* monoclinic Ti3GdTe6 (space group C2/m): r2SCAN+rVV10 net moment 0.00 μB per atom
* orthorhombic SiO2HF (space group P2_12_12_1): r2SCAN+rVV10 net moment 0.00 μB per atom
* orthorhombic FeMgSiO4 (space group Imma): r2SCAN+U calculated least direct gap 3.40 eV
* orthorhombic VTh2S5 (space group Pbam): r2SCAN meta-GGA volume 20.6 Å³ per atom
* double perovskite TaGdSr2O6: r2SCAN meta-GGA (remark: the magnetic order is undecided) net moment 0.70 μB per atom
* orthorhombic TlCu2Y2 (space group Cmmm): r2SCAN meta-GGA energy of formation -0.36 eV per atom
* PdSnF8 (space group Imm2): PET-MAD, harmonic (on a structure that the potential relaxed and DFT didn't) lowest optical phonon at Γ (negative if imaginary) by a learned potential -18 cm⁻¹, highest phonon at Γ without the LO shift by a learned potential 660 cm⁻¹, lowest phonon among the waves that double the cell (negative if imaginary) by a learned potential 45 cm⁻¹, most imaginary phonon (negative, or 0 if there is none) by a learned potential -18 cm⁻¹, top of the phonon spectrum by a learned potential 673 cm⁻¹
* rhombohedral Mn2NaF6 (space group R3): r2SCAN+U (remark: the magnetic order is undecided) largest atomic moment 4.25 μB, magnetisation 0.00 T, lead of parallel spins over the best other order -3 meV per magnetic atom
* monoclinic IrRbF4 (space group C2/c): r2SCAN meta-GGA density 6.43 g/cm³, energy above competing phases 79 meV/atom, cohesive energy 3.99 eV/atom
* GdZn3P3 (space group P63/mmc): r2SCAN meta-GGA (remark: the magnetic order is undecided) net moment 0.00 μB per atom
* chalcopyrite InLiSe2: r2SCANh volume 26.2 Å³ per atom
* monoclinic Sr2BC3N3 (space group P2_1/m): r2SCAN meta-GGA net moment 0.00 μB per atom
* tetragonal CaGeN (space group P4/nmm): r2SCAN meta-GGA shear modulus 57 GPa, Young's modulus 141 GPa
* hexagonal CrTiGe (space group P-62m), double counting: fixed, kelvin: 600: PBEsol+DMFT at 600 K with a fixed double counting magnetic ions' share of the states at the poorer edge of the gap by DMFT, taken as 0 if there is no gap or a wide band sets it 0.0 %
* orthorhombic BaNaSb (space group Pnma): r2SCAN meta-GGA density 4.43 g/cm³, energy above competing phases -72 meV/atom, cohesive energy 2.95 eV/atom
* rhombohedral Lu3NS3 (space group R3c): r2SCAN meta-GGA energy of formation -2.10 eV per atom
* rhombohedral In2CaS4 (space group R-3m): HSE06 hybrid DFT calculated band gap 1.56 eV [experiment: In2CaS4 (Fd-3m): band gap = 1.98 eV]
* tetragonal CdBi2O2Se2 (space group P4_2/nmc): r2SCAN+rVV10 shear modulus 29 GPa, Young's modulus 78 GPa
* monoclinic AuCuCs4Sb2 (space group C2/m): r2SCAN+rVV10 density 5.41 g/cm³, energy above competing phases 25 meV/atom, cohesive energy 2.60 eV/atom
* Co2O(PO4) (space group Pnnm): r2SCAN+U calculated least direct gap 0.47 eV
* monoclinic MnNaK2Br6 (space group P2_1/c): r2SCAN+U volume 30.7 Å³ per atom
* rhombohedral SnRe2W2Ta5 (space group R-3m): r2SCAN meta-GGA net moment 0.00 μB per atom
* monoclinic SrGe2S5 (space group Cm): r2SCAN meta-GGA volume 27.4 Å³ per atom
* Gd2O3 (space group Ia-3): r2SCAN meta-GGA net moment 0.00 μB per atom